DFT results

Q: What does HSE06 give for 27R-SiC (+1.6% biaxial strain in the (0001) plane, other dimensions held)?
A: The calculated energy gap is 2.8 eV.
Experimentally, unstrained SiC (4H, P63mc) has a band gap of 3.3 eV (indirect).

Task: estimate the PBE0-1/3 result for Cs3PO2S2 in Imm2.
Answer: calculated energy gap 5.5 eV

Task: estimate the QSGW result for zinc-blende BeS in F-43m (+2% biaxial strain in the (110) plane, other dimensions held).
Answer: calculated energy gap 5.0 eV
As measured, unstrained BeS (F-43m) has a band gap of 5.5 eV.

Q: What does HSE06 give for Sr5MgO6 in C2/m (+2% biaxial strain in the (100) plane)?
A: The calculated energy gap is 4.8 eV.

Q: What does DSH give for Cs2Na2OIBr in I4mm?
A: The calculated energy gap is 4.6 eV.

Task: estimate the HSE06 result for Pt2Co3 in R-3m.
Answer: calculated energy gap 0.0 eV

Task: estimate the HISS+SOC result for TlCdRhCl6 in P312 (+1% biaxial strain in the (10-10) plane).
Answer: calculated energy gap 3.9 eV

Q: What does HSE06 give for MgZn3S2Se2 in Pm?
A: The calculated energy gap is 2.7 eV.

Task: estimate the r2SCAN result for Zr3NbN4 in Pmm2.
Answer: calculated energy gap 0.0 eV

Task: estimate the rSCAN result for Li2BaSrSb2 in P-3m1.
Answer: calculated energy gap 1.0 eV

Q: What does HSE06 give for CdSiP2 in I-42d (+2% biaxial strain in the (100) plane, other dimensions held)?
A: The calculated energy gap is 2.1 eV.
When unstrained CdSiP2 (chalcopyrite, I-42d) is measured, the band gap is 2.2 eV (0 K).

Q: What does evGW0@r2SCAN give for K2ScInO4 in P2/m?
A: The calculated energy gap is 5.0 eV.

Task: estimate the r2SCAN+D3(BJ) result for NaTlO in R-3m.
Answer: calculated energy gap 1.6 eV

Task: estimate the MS-PBEl result for Sr2MgZn in Cmmm.
Answer: calculated energy gap 0.0 eV

Task: estimate the TASK result for Rb5AuO2Te in P4/mmm (on the lattice of K5AuO2Te).
Answer: calculated energy gap 2.9 eV

Q: What does HSE06 give for Y6InSnC2 in Fm-3m (on the lattice of Y6SnGeC2)?
A: The calculated energy gap is 0.0 eV.

Task: estimate the SOGGA11 result for Y2Se3 in Fddd (on the lattice of Y2S3).
Answer: calculated energy gap 1.1 eV

Task: estimate the mBJ result for GaBP2 in P-4m2 (+0.8% uniaxial strain along [100]).
Answer: calculated energy gap 1.3 eV

Task: estimate the HISS+SOC result for Ta4NbW5 in P4/mmm.
Answer: calculated energy gap 0.0 eV

Task: estimate the r2SCAN result for Ga4N2PAs in R3m (on the lattice of Al4N2PAs).
Answer: calculated energy gap 0.0 eV

Q: What does rVV10 give for MgHfN2 in R-3m (-1.5% uniaxial strain along [0001], other dimensions held)?
A: The calculated energy gap is 1.3 eV.

Q: What does WC give for Zr2TiNbGe2 in P-4m2?
A: The calculated energy gap is 0.0 eV.

Q: What does HSE06 give for Sn2Ge5C in R3m?
A: The calculated energy gap is 0.0 eV.

Q: What does r2SCAN+D3(BJ) give for Au2BrI in P-421m (+1% uniaxial strain along [110], other dimensions held)?
A: The calculated energy gap is 1.9 eV.